Computed values

r2SCAN+rVV10 gives α-In₂Se₃-prototype monolayer AlGaS₂Se (top to bottom S-Ga-Se-Al-S) (fixed-lattice homogeneous reversal starting from fourfold metal below and sixfold above, s the path length over all atoms, polar form whose fourfold metal lies below) (remark: not checked against measurements) a relative energy ΔE at path coordinate s = 4.58 Å of -344.1 meV per 5-atom cell.